crystal & symmetry & theory & calculated density [g/cm³] & atomization energy per atom [eV/atom] & Fermi-level density of states [per eV per atom] \\
\hline
rock-salt LuTe & Fm$\bar{3}$m, #225 & DFT-r2SCAN & 9.21 & 4.53 & 0.54 \\